Computed values

We ran ωB97M-V/SMD//B3LYP-D4 on the aqueous cleavage of the Sn-O bond of Sn(OH)3-OZn(OH)(H2O)2 (a cluster model of an oxide of In, Ga, Zn or Sn, such as IGZO or ITO) by HF2⁻ (3 further explicit waters, etchant at 1 mol/L, a path on which the metal first binds the new group) (remark: this method missed its lab check; the metal has fewer neighbors than in many solids, so may react far more easily than its film; the metal may hold too few waters; ωB97M-V's barriers on metals are below measured ones; forms with a further bridge, which can be much lower, were left out) and found that its gas-phase electronic part of the Gibbs energy barrier at 25 °C is 94.3 kJ/mol, its continuum solvation part of the Gibbs energy barrier at 25 °C is -26.5 kJ/mol, its zero-point part of the Gibbs energy barrier at 25 °C is -0.7 kJ/mol, its thermal enthalpy part of the Gibbs energy barrier at 25 °C is -2.0 kJ/mol and its entropic (-TΔS) part of the Gibbs energy barrier at 25 °C is 1.7 kJ/mol.
When the Si(OSiH3)2(SiH3)-SiH3 + OH⁻ reaction in water (Si-Si cleavage, cluster model of Si under native SiO_x) (1 M etchant, 3 more waters treated explicitly, associative channel) is calculated with ωB97M-V/SMD//B3LYP-D4 (remark: this method missed its lab check; rough, as its top isn't a saddle), the gas-phase electronic part of the Gibbs energy barrier at 25 °C is -36.2 kJ/mol, the continuum solvation part of the Gibbs energy barrier at 25 °C is 6.2 kJ/mol, the zero-point part of the Gibbs energy barrier at 25 °C is 10.4 kJ/mol, the thermal enthalpy part of the Gibbs energy barrier at 25 °C is 0.2 kJ/mol and the entropic (-TΔS) part of the Gibbs energy barrier at 25 °C is 55.5 kJ/mol.